crystal	symmetry	method	E_form [eV/atom]
PtIr6Rh	Fm-3m	r²SCAN	0.05
TlCs3F6	Fm-3m	r²SCAN	-2.62